{"formula": "BaSn7P10", "sg": "P1", "xc": "PET-MAD-S 1.6+D3(BJ) (machine-learned potential)", "frequency of the lowest Γ-point optical mode (negative values denote imaginary frequencies) [cm-1]": 32.18}
{"formula": "CoB", "sg": "Pnma", "xc": "AM05", "calculated band-gap energy [eV]": 0.00, "experiment": "band gap = 0 eV (a metal, no gap)"}
{"formula": "2H-YCuO2", "case": "-3% (0001) biaxial strain", "xc": "PET-OMat-S (machine-learned potential)", "V/N [Å3/atom]": 14.9}
{"formula": "Zr2NbB4", "sg": "Immm", "xc": "WC", "near-Fermi-level density of states (DOS, window half-width ≈ 0.2 eV) [states/eV per atom]": 0.398}
{"formula": "La2CoIn8", "sg": "P4/mmm", "xc": "r2SCAN", "formation energy from the elements [eV atom⁻¹]": -0.43}
{"formula": "Ba4BiO6", "sg": "R-3c", "xc": "PBEsol", "V/N [Å3/atom]": 18.6}
{"formula": "BaMn2PSb", "sg": "I4mm", "case": "spin-paired calculation", "xc": "MVS", "near-Fermi-level density of states (DOS, window half-width ≈ 0.4 eV) [states/eV per atom]": 1.187}
{"formula": "CdO", "sg": "Fm-3m", "xc": "HSE06", "calculated band-gap energy [eV]": 0.88, "experiment": "optical gap = 2.3 eV"}
{"formula": "CsCl-type AgLa", "sg": "Pm-3m", "xc": "r2SCAN+SOC", "average electron speed at the Fermi level [10⁵ m/s]": 5.331}
{"formula": "La2AgAuO4", "sg": "P-1", "case": "uniaxial [010] strain of +2%", "xc": "PBEsol+D3(BJ)", "electron band mass [m₀]": 0.63}
{"formula": "Li2HPS4", "sg": "P1", "case": "-3% uniaxial strain along [100], other dimensions held", "xc": "r2SCANh", "calculated min. direct gap [eV]": 3.708}
{"formula": "TaNb2Co2Al7", "sg": "Cm", "case": "uniaxial [010] strain of +0.75%", "xc": "PBEsol", "V/N [Å3/atom]": 14.8}